{"formula": "PbAl9P9Te2S36", "sg": "P1", "xc": "HSE06 with spin-orbit coupling", "proportion of Rashba-type spin texture at the VB edge calculated with HSE06 [%]": 9}